First-principles data

Q: What does PBEsol give for CrMoN<sub>2</sub> (space group P4/mmm) (under 9 GPa)?
A: The volume change is -2.689 %.

Q: What does r2SCAN give for ordered BaAu<sub>3</sub>Si<sub>0.5</sub>Ge<sub>0.5</sub> (space group P4mm) (under 8 GPa)?
A: The volume change is -8.623 %.

Task: estimate the r2SCAN+D3(BJ) result for C20H20F6O4PS12 (space group P-1) (at 1 GPa).
Answer: volume change -5.878 %

Q: What does r2SCAN+rVV10 give for Si<sub>9</sub>C<sub>7</sub> (space group P3m1) (under 4 GPa)?
A: The volume change is -4.052 %.

Q: What does r2SCAN give for TaV<sub>2</sub>Nb<sub>2</sub>Si<sub>10</sub> (space group I4/mmm) (under 7.5 GPa)?
A: The volume change is -3.736 %.

Q: What does r2SCAN give for ordered Ba<sub>0.5</sub>Sr<sub>0.5</sub>Co<sub>2</sub>P<sub>4</sub> (space group P4/mmm) (under 6 GPa)?
A: The volume change is -4.460 %.

Task: estimate the HSE06 result for ordered Rb<sub>0.5</sub>K<sub>0.5</sub>CuC<sub>2</sub> (space group P-4m2) (under 2 GPa).
Answer: volume change -10.54 %

Task: estimate the r2SCAN+D3(BJ) result for ordered Zr<sub>0.2</sub>Ti<sub>0.8</sub>Se<sub>2</sub> (space group P-3m1) (under 4 GPa).
Answer: volume change -8.477 %

Task: estimate the r2SCAN result for Y2FeO4 (space group I4/mmm) (at 6 GPa).
Answer: volume change -4.196 %

Task: estimate the r2SCAN result for Mn<sub>14</sub>CrCo (space group P4/mmm) (under 16 GPa).
Answer: volume change -4.641 %

Task: estimate the r2SCAN result for ordered SrAgP<sub>0.5</sub>Sb<sub>0.5</sub> (space group P-6m2) (under 1 GPa).
Answer: volume change -1.927 %

Q: What does r2SCAN give for Ti<sub>6</sub>MnCo (space group I4/mmm) (under 3 GPa)?
A: The volume change is -2.049 %.

Task: estimate the PBEsol result for Rh<sub>4</sub>Fe (space group R-3m) (under 8 GPa).
Answer: volume change -2.791 %

Task: estimate the r2SCAN+D3(BJ) result for C<sub>3</sub>H<sub>3</sub>N<sub>3</sub>S<sub>3</sub> (space group P-1) (under 1 GPa).
Answer: volume change -5.799 %

Q: What does r2SCAN give for manganese (space group P6<sub>3</sub>/mmc) (under 10 GPa)?
A: The volume change is -3.004 %.

Task: estimate the HSE06+D3 result for MoH3F3 (space group R3m) (at 8 GPa).
Answer: volume change -6.952 %

Task: estimate the HSE06 result for Y<sub>3</sub>ScO<sub>6</sub> (space group R-3) (under 8 GPa).
Answer: volume change -4.546 %

Task: estimate the HSE06 result for GeTiO3 (space group P4mm) (at 4 GPa).
Answer: volume change -6.205 %

Q: What does r2SCAN give for Zr<sub>4</sub>Ir<sub>2</sub>Co (space group R-3m) (under 4 GPa)?
A: The volume change is -2.420 %.

Task: estimate the r2SCAN result for C14 Laves phase TiCr<sub>2</sub> (under 3 GPa).
Answer: volume change -1.368 %

Q: What does r2SCAN give for Hf<sub>4</sub>Ru<sub>5</sub>Zn (space group P4/mmm) (under 10 GPa)?
A: The volume change is -4.316 %.

Q: What does r2SCAN give for Pd2CuSn (space group P4/mmm) (at 4 GPa)?
A: The volume change is -2.367 %.

Task: estimate the PBEsol result for Fe<sub>3</sub>Co<sub>3</sub>Pd<sub>2</sub> (space group P4mm) (under 3 GPa).
Answer: volume change -1.373 %

Task: estimate the r2SCAN result for Co2Cu3In5 (space group P3m1) (at 12 GPa).
Answer: volume change -11.65 %